Computed values

TiMo8 [I4/mmm]
functional: EAM (force field)
Voigt–Reuss–Hill shear modulus: 113.2 GPa
polycrystalline Young's modulus (Hill): 293.4 GPa
elastic stiffness c11: 392.4 GPa
elastic stiffness c12: 161.9 GPa
elastic stiffness c13: 158.8 GPa
elastic stiffness c33: 408.9 GPa

CaHf4Zn5 (110) [P4/mmm, tetragonal], 9.4 Å film
functional: LDA
remark: doubtful: it includes the strain energy of another functional's geometry
surface energy σ: 1.9 J/m2

Al3N2P [Cm], neutral N vacancy (site 1 of 4), 36-atom cell
functional: PBEsol+D3
theoretical HOMO-LUMO energy gap ΔE_HL: 0.000 eV

dizirconium silicide [P31m, trigonal], gallium on the silicon site (GaSi) (site 1 of 2), 1 in 9
functional: mBEEF
electronic density of states near the Fermi level (within about 0.4 eV): 0.827 states/eV per atom

LN-type zinc metastannate, magnesium on the zinc site (MgZn), 1 in 8
functional: PBEsol
energy of substitution: -2.8 eV

AgH4NS4W [I-4, tetragonal], germanium on the nitrogen site (GeN), 1 in 4
functional: rev-vdW-DF2
reflectance R at λ = 589 nm: 32.02 %
refractive index n (λ = 589 nm): 3.413
imaginary refractive index (589 nm): 0.781
refractive index n (λ = 193 nm): 1.861
imaginary refractive index (193 nm): 1.356

AgBa2CuF12 [C2/m, monoclinic]
functional: PBEsol
ΔE_f: -2.1 eV/atom

AsHf2 (10-10) [P-62m, hexagonal], 6.2 Å film
functional: LDA
electron work function: 4.0 eV